Simulation summary

Mo(110)/m-HfO2(010)/Mo(110) MIM structure with 5.6 added oxygen atoms per nm², Hf atom (bonded to 7 O at 1.97 to 2.34 Å; bonded to the added O; 2.8 Å into the monoclinic HfO2(010) from the electrode's outer plane) at interstitial O (3.8 Å into the monoclinic HfO2(010) from the electrode's outer plane) in a stack by LAK ΔSCF on r2SCAN geometries (remark: atoms' shifts narrowly missed their lab check; one small model of the interface; includes a wider rearrangement of the stack; atoms move off their sites; a final state screened by an electron from the metal, up to 1 eV under the poorly screened one; the shift's zero is unsure by a few tenths of an eV; the frozen core made Hf's shifts 21% too large in test molecules) => core-level Hf 4f binding-energy shift (relative to the mean line 3 to 5.5 Å from the metal in the monoclinic HfO2(010) without the defect) -0.36 eV
monoclinic HfO2(001) on amorphous SiO2, Hf atom (bonded to 6 O at 1.97 to 2.19 Å; 2.4 Å from the defect's centre; 1.2 Å into the monoclinic HfO2 from the interface) at an O vacancy (charge +2; 0.8 Å into the monoclinic HfO2 from the interface) in a stack by PBEsol ΔSCF on HSE06 geometries (remark: atoms' shifts narrowly missed their lab check; one small model of the interface; the frozen core made Hf's shifts 21% too large in test molecules) => core-level Hf 4f binding-energy shift (relative to the mean line inside the monoclinic HfO2 without the defect) 0.71 eV, initial-state part of the Hf 4f shift (relative to the mean line inside the monoclinic HfO2 without the defect) 0.56 eV, final-state (screening) part of the Hf 4f shift (relative to the mean line inside the monoclinic HfO2 without the defect) 0.15 eV
monoclinic ZrO2, hafnium-hafnium pair (HfZr–HfZr), charge 0, atom: Hf with 7 O at 2.04 to 2.25 Å, part of the defect by r2SCAN ΔSCF (remark: such values missed their lab check, which had only other elements; the frozen core may make Hf's shifts 10 to 20% too large) => core-level Hf 4f binding-energy shift (relative to Hf on Zr's site at charge 0) 0.00 eV, initial-state part of the Hf 4f shift (relative to Hf on Zr's site at charge 0) 0.00 eV, final-state (screening) part of the Hf 4f shift (relative to Hf on Zr's site at charge 0) 0.00 eV
cubic Y2O3, hafnium on the yttrium site (HfY), charge -1, on the Y site with 6 O at 2.25 to 2.33 Å, atom: Hf with 6 O at 2.08 to 2.76 Å, part of the defect by PBEsol ΔSCF on r2SCAN geometries (remark: such values missed their lab check, which had only other elements; the frozen core may make Hf's shifts 10 to 20% too large) => core-level Hf 4f binding-energy shift (relative to Hf on Y's site at charge +1) -1.36 eV
baddeleyite-type HfO2, nitrogen-strontium pair (NO–SrHf), charge -1, on the O site with 3 Hf at 2.04 to 2.14 Å, atom: Hf with 6 O at 1.96 to 2.40 Å and 1 N at 2.10 Å, 2.1 Å from the defect by r2SCAN ΔSCF (remark: such values missed their lab check, which had only other elements; the frozen core may make Hf's shifts 10 to 20% too large) => core-level Hf 4f binding-energy shift (relative to the perfect crystal) -0.63 eV, initial-state part of the Hf 4f shift (relative to the perfect crystal) -0.58 eV, final-state (screening) part of the Hf 4f shift (relative to the perfect crystal) -0.05 eV
HfO2/SiO2/Si(110), Hf atom (bonded to 5 O at 2.02 to 2.11 Å; 3.3 Å from the defect's centre; 3.5 Å into the amorphous HfO2 from the SiO2/HfO2 interface nearest the channel's lower face) at interstitial H (charge +1; 5.2 Å into the amorphous HfO2 from the SiO2/HfO2 interface nearest the channel's lower face) in a stack by PBEsol ΔSCF on HSE06 geometries (remark: atoms' shifts narrowly missed their lab check; one small model of the interface; includes a wider rearrangement of the stack; without the defect, a final state kept from drawing electrons into an empty level; a final state kept from drawing electrons into an empty level; the frozen core made Hf's shifts 21% too large in test molecules) => core-level Hf 4f binding-energy shift (relative to the same atom without the defect) 0.62 eV, initial-state part of the Hf 4f shift (relative to the same atom without the defect) 0.72 eV, final-state (screening) part of the Hf 4f shift (relative to the same atom without the defect) -0.10 eV
orthorhombic Hf0.5Zr0.5O2(100) slab supported on non-crystalline SiO2, Hf atom (bonded to 6 O at 1.92 to 2.62 Å; 2.4 Å from the defect's centre; 1.3 Å into the orthorhombic Hf0.5Zr0.5O2 from the interface) at an O vacancy (charge -2; 3.0 Å into the orthorhombic Hf0.5Zr0.5O2 from the interface) in a stack by PBEsol ΔSCF on HSE06 geometries (remark: atoms' shifts narrowly missed their lab check; one small model of the interface; the alloy is an ordered stand-in; the frozen core made Hf's shifts 21% too large in test molecules) => core-level Hf 4f binding-energy shift (relative to the same atom without the defect) -1.27 eV, initial-state part of the Hf 4f shift (relative to the same atom without the defect) -0.86 eV, final-state (screening) part of the Hf 4f shift (relative to the same atom without the defect) -0.41 eV
Hf0.5Zr0.5O2/SiO2 on Si(001), Hf atom (bonded to 5 O at 1.93 to 2.17 Å; 2.2 Å from the defect's centre; 0.8 Å into the amorphous SiO2 from the SiO2/Hf0.5Zr0.5O2 interface nearest the channel's lower face) at an O vacancy (charge 0; 0.8 Å into the amorphous SiO2 from the SiO2/Hf0.5Zr0.5O2 interface nearest the channel's lower face) in a stack by r2SCAN ΔSCF on HSE06 geometries (remark: atoms' shifts narrowly missed their lab check; one small model of the interface; atoms move off their sites; a final state kept from drawing electrons into an empty level; the frozen core made Hf's shifts 21% too large in test molecules; includes this model's interface dipole) => core-level Hf 4f binding-energy shift (relative to the mean line inside the amorphous Hf0.5Zr0.5O2 without the defect) 0.21 eV